We ran DD-PBE0 on HSE06 geometries on Ga on Mg's site in MgO [Fm-3m] (charge 0, spin 1/2, about Oh symmetry, nucleus: Mg with 6 O at 2.06 to 2.11 Å, 4.24 Å from the atom with the most spin, mean of 6 alike) (remark: this charge is never the stable one; the isotropic part lacks core polarization) and found that its A_iso(²⁵Mg) is -6.48 MHz and its b(²⁵Mg) = (A∥ − a)/2 is -0.33 MHz.
When Mg on Al's site next to a vacancy of Al in wurtzite AlN [P63mc] (charge 0, spin 1, about Cs symmetry, nucleus: Mg with 4 N at 2.01 to 2.06 Å, part of the defect, 3.11 Å from the atom with the most spin) is calculated with PBEsol on HSE06 geometries (remark: the ground state is unsure; may be spin-contaminated; the isotropic part lacks core polarization), the A_iso(²⁵Mg) is -1.45 MHz and the b(²⁵Mg) = (A∥ − a)/2 is 0.18 MHz.
We ran HSE06 hybrid DFT on a Mg–Mg defect pair (Mg_Si–Mg_Si) in 4H-silicon carbide [P63mc, #186] (4H polytype, charge 0, spin 2, on the hexagonal site of Si and the quasi-cubic site of Si, about C1 symmetry, nucleus: Mg with 4 C at 2.06 to 2.13 Å, part of the defect, 2.06 Å from the atom with the most spin) (remark: a state with opposed spins is lower; the ground state is unsure; the isotropic part lacks core polarization) and found that its A_iso(²⁵Mg) is 5.36 MHz and its b(²⁵Mg) = (A∥ − a)/2 is 0.65 MHz.
We ran HSE06 hybrid DFT on a Mg–Ti defect pair (Mg_Hf–Ti_Hf) in hafnium oxide [Pca21, #29] (charge -1, spin 1/2, about C1 symmetry, nucleus: Mg with 7 O at 2.08 to 2.46 Å, part of the defect, 2.08 Å from the atom with the most spin) (remark: this charge is never the stable one; the electron may be partly the host's own; the isotropic part lacks core polarization) and found that its A_iso(²⁵Mg) is 2.93 MHz and its b(²⁵Mg) = (A∥ − a)/2 is -0.25 MHz.